DFT results

Task: estimate the r2SCAN with a full core hole result for an O atom (of a hydroxyl; neighbours Zn at 2.05 Å (which has 4 O), In at 2.20 Å (6 O), In at 2.50 Å (6 O); H at 0.970 Å; 0.97 Å from the defect) at interstitial H (charge +1; as a hydroxyl; nearest metals Zn at 2.4 Å, In at 2.5 Å, Zn at 2.7 Å, In at 2.7 Å and Ga at 3.0 Å) in amorphous multicomponent oxide with In, Ga and Zn cations in a mole ratio of 2:1:3 (1 eV line broadening, absolute energy scale set by the measured peak of ZnO) (remark: such values missed their lab check; a learned potential made the glass; includes a lasting rearrangement of the glass).
Answer: onset of the O K-edge absorption (where the cross-section reaches 0.25 Mb) 533.26 eV, centroid of the O K-edge absorption (over 528 to 548 eV) 539.05 eV, peak energy of the O K-edge absorption (1st of 2 peaks) 535.4 eV and peak energy of the O K-edge absorption (2nd of 2 peaks) 539.5 eV

Q: What does r2SCAN give for Hf at the Σ7 (321)[-111] symmetric tilt grain boundary in bcc Mo (substituting for Mo 2.3 Å from the boundary plane, one solute atom per 0.93 nm²) (remark: this method missed its lab check)?
A: The segregation energy from a substitutional site in bulk Mo (negative if bound) is -0.29 eV.